With DFT-PBEsol, we obtain for delafossite CuO$_2$Sc (space group No. 166) (+1.5% shear strain between [11-20] and [1-100]) (remark: doubtful) a m$_e$* of 0.65 m0.
With WC, we obtain for Cs2ClBr (space group P4/mmm) (on the lattice of Tl2ClBr) a computed band gap of 4.59 eV.